Calculated properties

## monoclinic indium gallium zinc oxide in P2/m, Sn-vacancy pair (Sn_In–V_Ga), Ga and Zn ordered in rows, charge -1, spin 1/2, on the In site with 6 O at a mean 2.19 Å, about C1 symmetry, nucleus: O with 2 Zn at 1.97 to 1.98 Å and 1 Ga at 2.14 Å, with the most spin
HSE06 results
net p spin on the atom (in its PAW sphere): 0.697 electrons

## cassiterite (tin(IV) oxide), F-vacancy pair (F_O–V_Sn), charge -2, spin 1/2, about C1 symmetry, nucleus: O with 3 Sn at 2.07 to 2.08 Å, 2.63 Å from the atom with the most spin
HSE06 results
net p spin on the atom (in its PAW sphere): 0.056 electrons

## ferroelectric orthorhombic hafnium(IV) oxide, vacancy-vacancy pair (V_Hf–V_O), charge -1, spin 1/2, on the O site with 3 Hf at a mean 2.10 Å, about C1 symmetry, nucleus: O with 3 Hf at 2.08 to 2.71 Å and 1 O at 2.22 Å, with the most spin
HSE06 results
remark: this charge is never the stable one; the electron may be partly the host's own
net p spin on the atom (in its PAW sphere): 0.581 electrons

## zinc monoxide, Zn monovacancy (V_Zn), charge 0, spin 1, about Cs symmetry, nucleus: O with 3 Zn at 2.00 to 2.01 Å, with the most spin, mean of 2 alike
HSE06 results
net p spin on the atom (in its PAW sphere): 0.675 electrons

## α-quartz silicon(IV) oxide in P3_221, O-O pair (O_i–O_i), charge 0, spin 1, about C1 symmetry, nucleus: O with 2 Si at 1.61 to 1.62 Å, 2.41 Å from the atom with the most spin
HSE06 results
net p spin on the atom (in its PAW sphere): 0.010 electrons

## theta-aluminum(III) oxide in C2/m, vacancy-vacancy pair (V_Al–V_O), charge -2, spin 1/2, on the Al site with 4 O at a mean 1.77 Å and the O site with 3 Al at a mean 1.83 Å, about Cs symmetry, nucleus: O with 3 Al at 1.77 to 1.89 Å, 1.86 Å from the atom with the most spin, mean of 2 alike
HSE06 results
net p spin on the atom (in its PAW sphere): 0.009 electrons

## gallium mononitride, N self-interstitial (N_i), charge 0, spin 1/2, about Cs symmetry, nucleus: N with 4 Ga at 1.92 to 1.97 Å, 3.77 Å from the atom with the most spin, mean of 2 alike
HSE06 results
net p spin on the atom (in its PAW sphere): 0.016 electrons

## anatase titanium(IV) oxide in I4_1/amd, Ge-on-Ti substitution (Ge_Ti), charge +1, spin 1/2, about Cs symmetry, nucleus: Ti with 6 O at 1.87 to 2.30 Å, 2.3 Å from the atom with the most spin
HSE06 results
net p spin on the atom (in its PAW sphere): -0.002 electrons
net d spin on the atom (in its PAW sphere): -0.008 electrons

## β-Si3N4 in P63/m, C on N's site next to a vacancy of N, charge +1, spin 1/2, on the N site with 3 Si at a mean 1.74 Å and the N site with 3 Si at a mean 1.74 Å, about C1 symmetry, nucleus: N with 3 Si at 1.72 to 1.74 Å, 2.8 Å from the atom with the most spin
HSE06 results
remark: this charge is never the stable one
net p spin on the atom (in its PAW sphere): 0.017 electrons

## tetragonal germanium(IV) oxide, N-on-O substitution (N_O), charge +2, spin 1/2, about C1 symmetry, nucleus: N with 1 O at 1.41 Å and 2 Ge at 1.86 to 2.04 Å, part of the defect and with the most spin
HSE06 results
remark: this charge is never the stable one
net p spin on the atom (in its PAW sphere): 0.557 electrons

## Si2N2O in Cmc21, B on Si's site next to interstitial H, charge -1, spin 1/2, about C1 symmetry, nucleus: N with 3 Si at 1.72 Å, 2.63 Å from the atom with the most spin
HSE06 results
remark: this charge is never the stable one
net p spin on the atom (in its PAW sphere): 0.017 electrons

## aluminium nitride, As-on-N substitution (As_N), charge +2, spin 1, about Cs symmetry, nucleus: N with 4 Al at 1.86 to 1.92 Å, 3.01 Å from the atom with the most spin, mean of 2 alike
HSE06 results
net p spin on the atom (in its PAW sphere): 0.075 electrons

## HfZrO4 in Pc, vacancy of O next to a vacancy of Zr, polar orthorhombic phase, Hf and Zr in alternate (001) planes, charge -1, spin 1/2, on the O site with 1 Hf and 2 Zr at a mean 2.11 Å, about C1 symmetry, nucleus: O with 2 Hf at 2.04 to 2.14 Å and 1 Zr at 2.07 Å, 2.73 Å from the atom with the most spin
HSE06 results
remark: this charge is never the stable one
net p spin on the atom (in its PAW sphere): 0.013 electrons

## magnesium monoxide, H-H pair (H_i–H_i), charge +1, spin 1/2, about D2h symmetry, nucleus: O with 6 Mg at 2.09 to 2.11 Å, 2.75 Å from the atom with the most spin, mean of 2 alike
HSE06 results
remark: this charge is never the stable one
net p spin on the atom (in its PAW sphere): 0.007 electrons

## β-Ga2O3 in C2/m, Al on Ga's site next to interstitial O, charge -1, spin 1/2, on the Ga site with 6 O at a mean 2.00 Å, about C1 symmetry, nucleus: O with 3 Ga at 1.87 to 1.93 Å and 1 O at 2.13 Å, 2.13 Å from the atom with the most spin
HSE06 results
remark: this charge is never the stable one
net p spin on the atom (in its PAW sphere): 0.145 electrons

## bixbyite diindium trioxide in Ia-3, Zn-vacancy pair (Zn_In–V_In), charge -1, spin 1/2, on the In site with 6 O at a mean 2.18 Å and the In site with 6 O at a mean 2.19 Å, about C1 symmetry, nucleus: O with 1 O at 1.31 Å and 1 In at 2.47 Å, with the most spin
HSE06 results
net p spin on the atom (in its PAW sphere): 0.456 electrons

## 4H-carborundum, N-O pair (N_i–O_i), 4H polytype, charge 0, spin 1/2, about Cs symmetry, nucleus: O with 1 C at 1.36 Å and 3 Si at 1.81 to 2.10 Å, part of the defect, 2.11 Å from the atom with the most spin
HSE06 results
remark: this charge is never the stable one
net p spin on the atom (in its PAW sphere): 0.065 electrons

## tetragonal hafnium(IV) silicate in I4_1/amd, Si antisite on the Hf site (Si_Hf), charge +1, spin 1/2, about C1 symmetry, nucleus: O with 1 Si at 1.67 Å and 1 Hf at 2.15 Å, with the most spin
HSE06 results
remark: a lower, rearranged state exists
net p spin on the atom (in its PAW sphere): 0.614 electrons

## elemental silicon, vacancy-O pair (V_Si–O_i), charge -1, spin 1/2, about C2v symmetry, nucleus: O with 2 Si at 1.68 Å, part of the defect, 3.05 Å from the atom with the most spin
HSE06 results
net p spin on the atom (in its PAW sphere): 0.010 electrons